Formula	Symmetry	System	Functional	Remark	Result
ZrNb2Mn	P4/mmm	-	revTPSS	-	theoretical band gap 0.00 eV
ordered Ta0.5Nb0.5Co2	P-3m1	P-3m1 order with 62% unlike pairs	r2SCAN	-	magnetic moment per atom 1.17 μB per atom
ordered Mg0.5Cd0.25Zn0.25S	Cm	-	PBEsol	-	theoretical lowest direct bandgap 2.036 eV
K2CdSnI6	R3	-	r2SCAN	-	ΔE_f -1.17 eV/atom
Y6IrO12	R-3	-	r²SCANh	-	magnetic moment per atom 0.16 μB per atom
MgCd3ZnS3Se2	P1	P1 order with 45% unlike pairs	SevenNet-0 (machine-learned potential)	-	ΔE_f -0.79 eV/atom
CaCuTe2	P4/mmm	-	HSE06	-	DOS within ~0.2 eV of E_F 0.441 states/eV per atom; average Fermi velocity 6.279 10⁵ m/s
Ca2IrAlO6	C2/m	-	r²SCAN+rVV10	doubtful: it includes the strain energy of another functional's geometry	ΔE_f -2.55 eV/atom
Ta4Ag	I4/m	-	r2SCAN	-	ΔE_f 0.21 eV/atom
Hf2Cu2GeSiAs2	P-4m2	-	HISS	-	theoretical band gap 0.00 eV
PtCu5	P4/mmm	-	r2SCAN	-	average volume per atom 12.2 Å^3/atom
tantalum digermanide (TaGe2)	Pnma	+0.5% uniaxial strain along [100]	HISS	-	DOS within ~0.4 eV of E_F 0.340 states/eV per atom